Computed values

According to RPBE, the (001) surface plane of Cu5Ag3 [P4/mmm] (remark: relaxed again to a volume 8% larger than its try's) has a DFT-RPBE CO adsorption energy of -0.04 eV, a DFT-RPBE COOH adsorption energy of 0.38 eV and a DFT-RPBE adsorption energy of CO relative to that of COOH of -0.42 eV.
According to RPBE, famatinite Cu3SbS4 [I-42m] has a DFT-RPBE CO adsorption energy of -0.41 eV, a DFT-RPBE COOH adsorption energy of -0.55 eV and a DFT-RPBE adsorption energy of CO relative to that of COOH of 0.14 eV.
At the RPBE level, the (001) surface plane of LaMo2Si2C [P4/mmm] shows a DFT-RPBE CO adsorption energy of -0.728 eV.
According to RPBE, the (132) surface plane of TaPd6Cu5 [Cmmm] has a DFT-RPBE CO adsorption energy of -1.14 eV.
At the RPBE level, the (103) surface plane of TlSn2Se3 [Immm] (remark: relaxed again to a volume 9% larger than its try's) shows a DFT-RPBE CO adsorption energy of -0.02 eV, a DFT-RPBE COOH adsorption energy of 0.13 eV and a DFT-RPBE adsorption energy of CO relative to that of COOH of -0.15 eV.
According to RPBE, the (10-10) surface plane of Zr5Sb3 [P6_3/mcm] has a DFT-RPBE CO adsorption energy of -2.02 eV.
According to RPBE, the (001) surface plane of YZr2Sn [Cmcm] has a DFT-RPBE CO adsorption energy of -3.44 eV.
At the RPBE level, the (0001) surface plane of Bi2InS4 [R-3m] shows a DFT-RPBE CO adsorption energy of -0.01 eV, a DFT-RPBE COOH adsorption energy of 0.28 eV and a DFT-RPBE adsorption energy of CO relative to that of COOH of -0.29 eV.
At the RPBE level, the (011) surface plane of orthorhombic IrSi shows a DFT-RPBE CO adsorption energy of -1.08 eV.
At the RPBE level, Fe3AlSi2 [P-3m1] (slab: large) shows a DFT-RPBE CO adsorption energy of -1.94 eV.
At the RPBE level, the (001) surface plane of Pd7Se4 [P2_12_12] (slab: large) shows a DFT-RPBE CO adsorption energy of -0.577 eV.
According to RPBE, the (131) surface of Ti6N5 [C2/m] has a DFT-RPBE CO adsorption energy of -2.00 eV.
At the RPBE level, the (001) surface of Cu23Ag17 [P1] (remark: relaxed again to a volume 8% larger than its try's) shows a DFT-RPBE CO adsorption energy of -0.55 eV, a DFT-RPBE COOH adsorption energy of 0.03 eV and a DFT-RPBE adsorption energy of CO relative to that of COOH of -0.58 eV.
At the RPBE level, the (010) surface of AgGa [Pnma] (remark: relaxed again to a b axis 14% longer than its try's) shows a DFT-RPBE CO adsorption energy of -0.01 eV, a DFT-RPBE COOH adsorption energy of 0.30 eV and a DFT-RPBE adsorption energy of CO relative to that of COOH of -0.32 eV.
At the RPBE level, the (001) surface plane of CeRh4B4 [P4_2/nmc] shows a DFT-RPBE CO adsorption energy of -1.249 eV.
At the RPBE level, the (0001) surface plane of Ta5Ga2C3 [R-3m] (slab: large) shows a DFT-RPBE CO adsorption energy of -2.174 eV.
According to RPBE, the (001) surface plane of Rh5InGa4 [P4/mmm] has a DFT-RPBE CO adsorption energy of -0.429 eV.
At the RPBE level, the (112) surface plane of WZnAl2 [I4/mmm] (slab: large) shows a DFT-RPBE CO adsorption energy of -2.32 eV.
According to RPBE, the (120) surface of MoPt2Si3 [Pmc21] (slab: large) has a DFT-RPBE CO adsorption energy of -1.472 eV.
At the RPBE level, the (111) surface plane of RhIn3 [P4_2/mnm] shows a DFT-RPBE CO adsorption energy of -1.48 eV, a DFT-RPBE COOH adsorption energy of -0.63 eV and a DFT-RPBE adsorption energy of CO relative to that of COOH of -0.86 eV.
According to RPBE, the (110) surface plane of Pt2HfSi [Pnma] (slab: large) has a DFT-RPBE CO adsorption energy of -0.999 eV.
According to RPBE, the (201) surface plane of La2Rh2Cd [P4/mbm] has a DFT-RPBE CO adsorption energy of -1.738 eV.
According to RPBE, the (112) surface plane of V6CoPd [P4/mmm] (slab: large) has a DFT-RPBE CO adsorption energy of -1.989 eV.
At the RPBE level, the (011) surface plane of Nd2Ni2Al [Immm] shows a DFT-RPBE CO adsorption energy of -1.72 eV.